With LDA, we obtain for the 8-formula-unit anatase TiO2 cell containing 1 substitutional Pb_Ti and 2 interstitial H_i (lowest arrangement found, stress-free, space group P2, the ideal anatase cell's axes a ≤ b, single domain at 0 K and fixed strain) (remark: the same calculation in r2SCAN+rVV10 missed its lab check) an ε_r along b between E = −1 and +1 MV/cm of 34.5, a field-induced polarization at 1 MV/cm along the b axis, for the stiffer field polarity of 2.94 μC/cm², a stored energy density at 1 MV/cm along the b axis for the stiffer field polarity of 1.46 J/cm³, a P_ind along b at 1 MV/cm (softer field polarity) of 2.99 μC/cm² and an energy stored per unit volume in a 1 MV/cm field along the softer of the ±b directions of 1.50 J/cm³. Calculations on MgO in the rock-salt structure with Be occupying 2 of the 16 Mg sites in the cell (one quasi-random cell, (001) film at +1% biaxial strain, space group P1, pseudocubic axes a ≤ b, single domain at 0 K and fixed strain) with LDA (remark: not checked against measurements; r2SCAN+rVV10 misses the rise in permittivity seen in real (Be,Mg)O films) yield a secant permittivity along the film normal between ±1 MV/cm of 8.97, a change in out-of-plane polarization from 0 to 1 MV/cm, for the stiffer sign of the field of 0.70 μC/cm² and an out-of-plane W_st at 1 MV/cm (stiffer field polarity) of 0.35 J/cm³.